Computed values

Within ωB97M-V/C-PCM//B3LYP-D4, the aqueous cleavage of the Si-O bond of Si(OSiH3)3-OSiH3 (a cluster model of SiO2) by HF with H3PO4 (3 further explicit waters, etchant at 1 mol/L, its parts already together, associative path) (remark: this method missed its lab check; the change with temperature is unreliable) is found to have a log10 of the Eyring rate per bond in s⁻¹ (80 °C, 1 mol/L of preassociated etchant) of -1.5 and a log10 of the Eyring rate per bond in s⁻¹ (160 °C, 1 mol/L of preassociated etchant) of -1.1. Within r²SCAN-D4/SMD//B3LYP-D4, the splitting of the Si–N linkage of Si(OSiH3)(NH2)2-NHSiH3 (a molecular model of silicon oxynitride) by the H2PO4⁻ anion in aqueous media (3 additional explicit water molecules, 1 M etchant, associative mechanism) (remark: this method missed its lab check) is found to have a Gibbs energy of the product complex relative to the separated reactants (25 °C) of -29.6 kJ/mol. an intermediate formed when TaH2Br3 undergoes gas-phase ligand exchange with AlH3 to yield TaH3Br2 and AlH2Br (singlet state, after bond formation but before bond cleavage) was studied in PBE0-D3(BJ)//ωB97X-D3(BJ) (remark: not checked against measurements), where its enthalpy at 298 K relative to the separated reactants equals -136.9 kJ/mol. Within rev-vdW-DF2, an ordered monolayer of the carboxylic acid C5H10O2 (R-COOH → RCOO* + H*, R = butyl, H* on a surface anion) on pristine (110) surface of rutile GeO2 (remark: this kind of calculation missed its lab check; sensitive to the slab's thickness; at one density or more, protons moved, so the layer isn't quite the equation's product) is found to have a packing density with the lowest energy per molecule (out of 2.8, 3.74 and 4.2) of 2.80 molecules/nm². An ordered monolayer of the amine C18H39N (R-NH2 → RNH2*, R = octadecyl) on uncoated GaN(10-10) substrate (areal density 4.06 nm⁻², 2-molecule supercell) was studied in optB88-vdW on rev-vdW-DF2 geometries (remark: not checked against measurements; protons moved, so the layer isn't quite the equation's product), where its reaction energy per molecule (from the uncoated surface and the gas, negative if favourable) equals -3.99 eV. An ordered monolayer of the phosphonic acid C18H39O3P (R-PO(OH)2 → RPO3* + H2, R = octadecyl) on bare Au(111) (3.43 molecules per nm², 1 per cell) was studied in rev-vdW-DF2 (remark: this kind of calculation missed its lab check; such changes were mostly too negative; without the herringbone reconstruction), where its change in work function on coating equals -0.09 eV. Within r²SCAN ΔSCF, an O atom (neighbours Ga at 1.80 Å (which has 4 O), Zn at 1.95 Å (4 O), Zn at 1.98 Å (4 O); 3.4 Å from the defect) at an O vacancy (charge 0; the missing O was bonded to 2 Ga and 1 Zn; nearest metals Ga at 1.5 Å, Ga at 1.7 Å, Zn at 2.5 Å, Ga at 3.5 Å and Ga at 3.8 Å) in amorphous oxide of Ga and Zn in the atomic ratio 1:1 (remark: not checked against measurements; a learned potential made the glass) is found to have a core-level O 1s binding-energy shift (relative to its element's mean in the defect-free film) of -0.05 eV. The recoil ejection of HfBr from the surface of amorphous HfO2 with 6.7 OH per nm², then modified (OH replaced by Br: 1.7 per nm²) (kick along the outward normal to the group HfBr as a whole, which has 5 Hf-O bonds to the surface and whose Hf lies 2.58 Å below the highest atom, 1.19 nm² cell at 0 K, one trajectory after a recoil of 16.45 eV, the departing fragment being the kicked atoms with any ligands that hung on them, less any that have broken away) was studied in r²SCAN molecular dynamics (remark: may be off, as the trajectory didn't conserve energy well; a learned potential made the glass), where its greatest force pulling the departing fragment back equals 7.58 eV/Å and its rise of the departing fragment at the greatest force equals 1.19 Å. Within HSE06-D3(BJ)//r²SCAN+rVV10 with a ωB97M-V cluster correction, the etch step (*Ge)Ge(OH)3 + H2O(g) + NH3(g) → *GeH + Ge(OH)4(g) + NH3(g) (H2O breaking the last Ge-Ge back bond, with NH3 as the proton's relay; once the site has reacted with 2 H2O) on H-covered Ge(111) with one adatom bound to each topmost Ge (in-plane cell area of 1.25 nm²) (remark: r2SCAN+rVV10 missed its lab check on barriers) is found to have an activation barrier (from the adsorbed state) of 1.09 eV, a transition-state energy (relative to the separated reactants) of 0.20 eV and an overall barrier (largest rise from any state to a later one, desorption included) of 1.09 eV. Within HSE06, interstitial Co in stibnite Sb2S3 (remark: a lower state may be missing; a charge may not be stable; a further charge may be stable; this method missed its lab check) is found to have a lowest stable charge of -5 e. the reaction AlH3(N(CH3)3)* → AlH3* + N(CH3)3* on Ru(0001) precovered with 11.8 F per nm² (A = 1.02 nm²) was studied in rev-vdW-DF2 (remark: this method missed its lab check on clean surfaces' barriers; only an estimate, as no saddle converged; the clean surface's value is doubtful), where its energy of the transition state less that on the clean surface, both relative to the gas equals 1.08 eV. the aqueous cleavage of the Si-O bond of Si(CH3)(OH)2-OSiH3 (a cluster model of a low-k organosilicate) by acetic acid (3 additional explicit water molecules, 1 M etchant, associative mechanism) was studied in B3LYP-D4/C-PCM (remark: this method missed its lab check), where its Gibbs energy rise at 25 °C (between the two points that set ωB97M-V's barrier) equals 86.4 kJ/mol.